DFT results

* tetragonal Y2SnTe (I41/amd): hybrid DFT (HSE06) calculated band gap 0.00 eV
* rhombohedral YHf3N4 (R-3m): DFT (r2SCAN) calculated band gap 0.00 eV